Simulation summary

Task: estimate the HISS result for an O-vacancy–2H complex near the Al2O3/In0.5Ga0.5As(001) interface, In0.5Ga0.5As cation-terminated (0.1 Å below interface 1 on the In0.5Ga0.5As side, top Al2O3/cation-terminated In0.5Ga0.5As(001) interface) (remark: one site in one model; one charge is only metastable; the passivant doesn't stay bonded at the defect; the same calculation in HSE06 missed its lab check).
Answer: Et − Ev (+4/+2), In0.5Ga0.5As -0.85 eV and Et − Ev (+3/+2), In0.5Ga0.5As -2.15 eV